First-principles data

| compound | system | theory | remark | result |
|---|---|---|---|---|
| elementary step CHCC* + * → CHC* + C* on Ru(10-11) | - | harmonic transition-state theory on RPBE//rev-vdW-DF2 | - | log10 of the forward rate constant in s⁻¹ (200 °C) 3.2; log10 of the forward rate constant in s⁻¹ (300 °C) 4.9; log10 of the forward rate constant in s⁻¹ (400 °C) 6.1; log10 of the backward rate constant in s⁻¹ (300 °C, per site at unit coverages) -2.3 |
| CH3O* → CH3* + O* on Mo(111) | - | harmonic transition-state theory on r2SCAN+rVV10//rev-vdW-DF2 | the same calculation in rev-vdW-DF2 missed its lab check on barriers | log10 of the forward rate constant in s⁻¹ (200 °C) -0.7; log10 of the forward rate constant in s⁻¹ (300 °C) 1.6; log10 of the forward rate constant in s⁻¹ (400 °C) 3.3; log10 of the backward rate constant in s⁻¹ (300 °C, per site at unit coverages) -8.8 |
| dissociation of SiClN(C(CH3)(NCH(CH3)2))(CH(CH3)2)* into iPr-amd* and SiCl* on Si-terminated CoSi2(111) | iPr-amd: N,N'-diisopropylacetamidinate | harmonic transition-state theory on RPBE//rev-vdW-DF2 | - | log10 of the forward rate constant in s⁻¹ (200 °C) -2.2; log10 of the forward rate constant in s⁻¹ (300 °C) 0.4; log10 of the forward rate constant in s⁻¹ (400 °C) 2.3; log10 of the backward rate constant in s⁻¹ (300 °C, per site at unit coverages) 2.1 |
| surface reaction MoCl* + H* → Mo* + HCl* on the Si-terminated Mo5Si3(110) surface | - | harmonic transition-state theory on optB88-vdW//rev-vdW-DF2 | the same calculation in rev-vdW-DF2 missed its lab check on barriers; the saddle is mainly another motion than the bond's breaking | log10 of the forward rate constant in s⁻¹ (200 °C, per site at unit coverages) -12.8; log10 of the forward rate constant in s⁻¹ (300 °C, per site at unit coverages) -8.1; log10 of the forward rate constant in s⁻¹ (400 °C, per site at unit coverages) -4.7; log10 of the backward rate constant in s⁻¹ (300 °C, per site at unit coverages) 12.8 |
| rearrangement of Hf(NH3)Cl4* into Hf(HCl)(NH2)Cl3* on the Hf/N termination of HfN(100) | - | harmonic transition-state theory on RPBE//rev-vdW-DF2 | the program warned about an electronic state | log10 of the forward rate constant in s⁻¹ (200 °C) -3.6; log10 of the forward rate constant in s⁻¹ (300 °C) -0.8; log10 of the forward rate constant in s⁻¹ (400 °C) 1.2; log10 of the backward rate constant in s⁻¹ (300 °C) 11.2 |
| reaction Ti(N(CH3)2)3(Cp)* → Ti(N(CH3)2)3* + (Cp)* on Si-terminated C54-TiSi2(111) | - | harmonic transition-state theory on r2SCAN+rVV10//rev-vdW-DF2 | the same calculation in rev-vdW-DF2 missed its lab check on barriers; a much lower path may exist; DFT didn't follow the whole path | log10 of the forward rate constant in s⁻¹ (200 °C) 0.9; log10 of the forward rate constant in s⁻¹ (300 °C) 3.2; log10 of the forward rate constant in s⁻¹ (400 °C) 4.7; log10 of the reaction probability per collision from the gas (300 °C) -6.1 |
| reaction AlCpI2* → AlI2* + (Cp)* on Al-terminated Al3Ti(110) | - | harmonic transition-state theory on optB88-vdW//rev-vdW-DF2 | the same calculation in rev-vdW-DF2 missed its lab check on barriers | log10 of the forward rate constant in s⁻¹ (200 °C) 8.3; log10 of the forward rate constant in s⁻¹ (300 °C) 9.1; log10 of the forward rate constant in s⁻¹ (400 °C) 9.7; log10 of the backward rate constant in s⁻¹ (300 °C, per site at unit coverages) 9.5; log10 of the reaction probability per collision from the gas (300 °C) 0.0 |
| reaction Ru(tmm)* → Ru(CH2C(CH)CH2)* + H* on Al-terminated RuAl(100) precovered with 1.9 tmm per nm² | 1.07 nm² cell, tmm: trimethylenemethane | harmonic transition-state theory on optB88-vdW//rev-vdW-DF2 | the same calculation in rev-vdW-DF2 missed its lab check on clean surfaces' barriers; the barrier may be too low, as DFT didn't follow the whole path; may be too fast, as any rise to the separated fragments isn't counted | log10 of the forward rate constant in s⁻¹ (200 °C) -4.8; log10 of the forward rate constant in s⁻¹ (300 °C) -1.7; log10 of the forward rate constant in s⁻¹ (400 °C) 0.4 |